Computed values

When a B_i center in hcp Co (in the lowest form on its migration path) is calculated with RPBE, the on-site magnetic moment of the solute is -0.1 Bohr magnetons and the ΔM_tot (defective minus pristine cell) is -1.7 Bohr magnetons.

We ran RPBE on a Ti_Ni center in Ni and found that its on-site magnetic moment of the solute is -0.3 Bohr magnetons and its ΔM_tot (defective minus pristine cell) is -3.7 Bohr magnetons.

We ran DFT (PBEsol) on the V_Ni–Cr_Ni center in MnP-type NiSi (Pnma) (in the lowest form on its migration path) (remark: not checked against measurements) and found that its on-site magnetic moment of the solute is 0.0 Bohr magnetons and its ΔM_tot (defective minus pristine cell) is 0.0 Bohr magnetons.

We ran DFT (PBEsol) on Mn on Ir's site in fcc Ir (Fm-3m) and found that its on-site magnetic moment of the solute is 2.3 Bohr magnetons and its ΔM_tot (defective minus pristine cell) is 1.8 Bohr magnetons.

We ran DFT (r2SCAN) on a Mn_Ti center in alpha-Ti (P63/mmc) and found that its on-site magnetic moment of the solute is 3.6 Bohr magnetons and its ΔM_tot (defective minus pristine cell) is 3.9 Bohr magnetons.